Computed values

Calculations on an isolated Au adatom on graphene with r²SCAN+rVV10 yield a nearest-neighbour distance to C at the saddle point for the most facile hop of 2.51 Å, an adatom height at the transition state of the easiest hop, relative to the clean surface's outermost atom of 2.50 Å, a net Bader charge at the saddle point of the lowest-energy hopping path of -0.07 e and an abs(μ_spin) on the adatom (Hirshfeld, easiest-hop saddle) of 0.80 μB.